DFT results

| Formula | Space group | Method | Remark | ΔE_mix vs. Fm-3m Rb2PtCl6 and Fm-3m Cs2PtCl6 [meV atom⁻¹] |
|---|---|---|---|---|
| Cl6CsPtRb | F-43m | DFT (r2SCAN) | doubtful: it includes the strain energy of another functional's geometry | 3.260 |